Computed values

Formula, Space group, Functional, Computed direct gap Eg^dir [eV]
AcPuO6H2, P-1, DFT-HSE06, 3.44